1. AgIBr4 (C2/c, no. 15): r2SCAN+SOC r2SCAN gap with the coupling 1.63 eV
2. MnGaGe (P4/nmm, no. 129): r2SCAN meta-GGA unscreened plasma energy of free electrons 4.60 eV, least unscreened plasma energy over polarisations 4.55 eV, lowest plasmon 15.89 eV, sunlight absorbed by an opaque piece 43 %, daylight through a 10 nm film 23 %, width of hyperbolic range 0.00 eV
3. CoRuAl2 (P4/mmm): r2SCAN meta-GGA electrons per atom (filled shells, Co 3d) 8.0, band centre from the Fermi level (filled shells, Co 3d) -1.64 eV, electrons per atom (filled shells, Ru 4d) 7.7, band centre from the Fermi level (filled shells, Ru 4d) -2.21 eV, electrons per atom (filled shells, Al 3p) 2.1, band centre from the Fermi level (filled shells, Al 3p) -3.90 eV
4. NbPt7 (C2/m, no. 12): r2SCAN meta-GGA volume 15.5 Å³/atom